Calculated properties

K3NaAu2As2 in Pm / hybrid DFT (HSE06) / mean bond length at the K site for 15-fold coordination 3.671 Å